Computed values

compound & case & theory & remark & base-10 logarithm of the per-site net rate in s⁻¹ at 150 °C, assuming no competing reactions & base-10 logarithm of the per-site net rate in s⁻¹ at 250 °C, assuming no competing reactions & base-10 logarithm of the per-site net rate in s⁻¹ at 350 °C, assuming no competing reactions \\
\hline
amorphous HfO$_2$ with 6.7×10¹⁴ OH/cm² & reaction O-[C3H9Si]* + HfCp(OMe)3 → O-Hf(C5H5)(OMe)2* + [C3H9Si]OMe (HfCp(OMe)3 = (cyclopentadienyl)trimethoxohafnium) at a full inhibitor layer of (dimethylamino)trimethylsilane (bound by SiMe3(NMe2) + H* → SiC3H9* + C2H7N; 2.5 per nm²), less one molecule per cell,, at a gas pressure of 10 Pa, in a 1.19 nm² simulation cell & transition-state theory on r2SCAN+rVV10 & not checked against measurements; from a constrained structure, not a true saddle; one patch of a glass that a learned potential made; with estimated vibrations & -3.0 & -3.5 & -3.9 \\